Simulation summary

Q: What does GGA-PBEsol give for rhombohedral Ag2MnSeO6 (R3, rhombohedral)?
A: The maximum spin magnetic moment on a single atom is 2.595 μB.

Q: What does GGA-PBEsol give for trigonal CoNi3Cu2 (P3m1, trigonal)?
A: The E_f is 0.0 eV atom⁻¹.